Simulation summary

Compound  Symmetry  Case  Functional  Cell volume per atom [A^3/atom]
Mg2HgZn5S8  P3m1  -  HISS  21.0
LaO2  P-1  -  r²SCAN  16.2
HfSn3SSe7  P3m1  biaxially strained by -1.2% in the (0001) plane  rVV10  26.0
SrVAsO6  P312  -  r²SCAN  12.7
V2PtSi2  Immm  -  PET-OMat-S (machine-learned potential)  14.0
MoCuAl2  P4/mmm  -  LDA  13.5
Na2BeGeSe3S  P1  -0.75% biaxial strain in the (001) plane  GGA-PBEsol  22.6
BaPt2As  I-42d  [110] axis strained uniaxially by -2%  LDA  26.2
Hg4S3Te  Amm2  -  Stillinger-Weber (force field)  27.0
AgSn4  Ccce  -  HSE  25.6
Sc2GaAl3N6  P3m1  -  r²SCAN  9.5
GaSb  R-3m  [0001] axis strained uniaxially by -2%  GGA-PBEsol  28.4